DFT results

formula & symmetry & method & elastic constant C44 [GPa] & Poisson's ratio (Hill average) & longitudinal speed of sound in a polycrystal [km/s] & transverse speed of sound in a polycrystal [km/s] & elastic Debye temperature [K] \\
\hline
Ag3AuSc4 & No. 123 & PET-OMat-S (machine-learned potential) & 41.99 & 0.369 & 3.956 & 1.803 & 222.4 \\